Q: What does DFT-PBEsol give for BaMgAg (P-6m2)?
A: The Debye temperature from elastic constants is 137.4 K.

Q: What does DFT-PBEsol give for Pt4InSn7 (P-43m, no. 215)?
A: The Debye temperature from elastic constants is 215.0 K.

Task: estimate the DFT-PBEsol result for Rb2NaTeH (P4/mmm, no. 123).
Answer: Debye temperature from elastic constants 181.7 K

Task: estimate the DFT-PBEsol result for Nb3VC2N2 (Pmm2).
Answer: Debye temperature from elastic constants 740.0 K